First-principles data

HCOOH on Ir(211) in the presence of preadsorbed EtCp (1.6 ligands/nm²), cell cross-section 1.82 nm^2; r²SCAN+rVV10//rev-vdW-DF2 (remark: the same calculation in rev-vdW-DF2 missed its lab check on clean surfaces; the clean surface's cell may differ in width); change in adsorption energy relative to the clean surface (positive = weaker binding): 0.04 eV
IrAl [Pm-3m], Ta on Ir's site; PBEsol on r²SCAN geometries; magnetic moment on the Ta atom: 0 Bohr magnetons